{"formula": "GaPt2Ca8", "sg": "C2/m", "xc": "r2SCAN", "Im ε_inter at ħω = 3 eV": 4.3, "Im ε_inter at ħω = 5 eV": 4.5}
{"formula": "Ga3ZnPd4Y2", "sg": "P-4m2", "xc": "r2SCAN", "N(EF) [per eV per atom]": 0.50}
{"formula": "NiFe2", "sg": "Cmcm", "xc": "r2SCAN", "C_abs/V of a small sphere in water (400–700 nm) [μm²/μm³]": 15, "C_abs/V of a small sphere in water (700–1350 nm) [μm²/μm³]": 5.0}
{"formula": "U3BaRb4O12", "sg": "Im-3m", "xc": "r2SCAN", "EFG tensor eigenvalue Vzz for Rb [×10²¹ V/m²]": 4.56, "electric field gradient asymmetry η at the rubidium nucleus": 0.00, "modulus of the rubidium nuclear quadrupole coupling e²Qq/h [MHz]": 14.7, "max. NQR freq. (Rb) [MHz]": 7.36, "EFG tensor eigenvalue Vzz for Ba [×10²¹ V/m²]": 0.00, "EFG tensor eigenvalue Vzz for U [×10²¹ V/m²]": 41.7}
{"formula": "NiSrSi", "sg": "P2_1/c", "xc": "r2SCAN", "remark": "metallic, and in good metals electrons carry most of the heat", "Pugh's ratio B/G": 1.77, "speed of longitudinal sound waves [km/s]": 4.51, "transverse elastic wave velocity vt [km/s]": 2.56, "average acoustic velocity [km/s]": 2.85, "Debye temperature [K]": 306, "minimal lattice thermal conductivity (k_min) [W/m·K]": 0.70}
{"formula": "NpLiNa2S4", "sg": "P2/m", "case": "237Np nuclear gamma resonance (NGR) spectrum", "xc": "r2SCAN", "isomer shift at Np nuclei (NpAl2 standard) [mm/s]": -19}
{"formula": "Al2Au3Sr", "sg": "Pnma", "xc": "r2SCAN", "Fermi-level DOS projected onto Sr 4d orbitals (per eV per Sr atom)": 0.55, "Fermi-level DOS projected onto Au 5d orbitals (per eV per Au atom)": 0.079, "Fermi-level DOS projected onto Al 3p orbitals (per eV per Al atom)": 0.44}
{"formula": "Cu6Ni5", "sg": "C2/m", "xc": "r2SCAN", "shear modulus G [GPa]": 75.0, "Young's modulus E [GPa]": 198, "Poisson ratio (ν)": 0.32, "crystallographic density Dx [g/cm3]": 9.31, "bulk modulus under hydrostatic loading [GPa]": 186, "universal elastic anisotropy index": 1.5}
{"formula": "C3H16N2O8P2", "sg": "C2/c", "xc": "r²SCAN+rVV10", "mean C Bader volume [Å^3]": 8.1, "mean H Bader volume [Å^3]": 3.4, "mean P Bader volume [Å^3]": 2.9, "mean O Bader volume [Å^3]": 16.4, "mean N Bader volume [Å^3]": 12.6}
{"formula": "Al12Cu7Ca2", "sg": "P-3", "xc": "r2SCAN", "spectral extent of optical hyperbolicity [eV]": 0.00, "average interband ε₂ between 800 and 2500 nm": 56}
{"formula": "Pd2La3Ge4", "sg": "C2/m", "xc": "r2SCAN", "single-crystal elastic constant C11 [GPa]": 127, "single-crystal elastic constant C12 [GPa]": 72.0, "single-crystal elastic constant C13 [GPa]": 54.6, "single-crystal elastic constant C22 [GPa]": 137, "single-crystal elastic constant C23 [GPa]": 71.1, "single-crystal elastic constant C33 [GPa]": 135}
{"formula": "Cu3MgY4", "sg": "Pmmm", "xc": "r2SCAN", "cell volume per atom [Å³ per atom]": 22}